DFT results

According to HSE06 ΔSCF on r2SCAN geometries, a complex of the B vacancy and a substitutional Si impurity at the B site in cubic boron monoarsenide (charge -2, atom: As with 3 B at 2.07 Å, 2.0 Å from the defect) (remark: such values missed their lab check; one k-point can split like atoms by about 0.3 eV) has an As 3d core-electron binding energy shift (ΔCEBE) relative to the pristine lattice of -2.19 eV. At the HSE06 ΔSCF on r2SCAN geometries level, a complex of a substitutional Be impurity at the Ga site and As on the Ga site in zinc blende gallium monoarsenide (charge -1, atom: As with 4 As at 2.57 to 2.64 Å, part of the defect) (remark: such values missed their lab check; one k-point can split like atoms by about 0.3 eV) shows an As 3d core-electron binding energy shift (ΔCEBE) relative to the pristine lattice of 0.56 eV. According to r2SCAN ΔSCF on HSE06 geometries, an As atom (bonded to 1 H at 1.52 Å, 1 Ga at 2.45 Å and 2 In at 2.60 to 2.61 Å; bonded to the added H; 9.4 Å into the In0.5Ga0.5As from the other interface) at As on Ga's site with added H (charge +1; 8.8 Å into the In0.5Ga0.5As from the interface) in a stack of Al2O3 on As-terminated In0.5Ga0.5As(001) (remark: atoms' shifts narrowly missed their lab check; one small model of the interface; the alloy is an ordered stand-in) has a ΔEB(As 3d) relative to the same atom in the defect-free system of 0.08 eV. According to HSE06 ΔSCF on r2SCAN geometries, C on As's site next to a vacancy of As in zinc-blende AlAs (space group F-43m) (charge 0, atom: As with 4 Al at 2.46 to 2.49 Å, 3.9 Å from the defect) (remark: such values missed their lab check; one k-point can split like atoms by about 0.3 eV) has an As 3d core-electron binding energy shift (ΔCEBE) relative to the pristine lattice of 0.13 eV. According to HSE06 ΔSCF, an As atom (bonded to 3 Ga at 2.42 to 2.46 Å; 0.0 Å from the defect's centre; 0.7 Å into the GaAs from the interface) at an As dangling bond (backed by three Ga) (charge -1; 0.7 Å into the GaAs from the interface) in a stack of HfO2 on GaAs(110) (remark: atoms' shifts narrowly missed their lab check; one small model of the interface) has a ΔEB(As 3d) relative to the same atom in the defect-free system of -1.28 eV.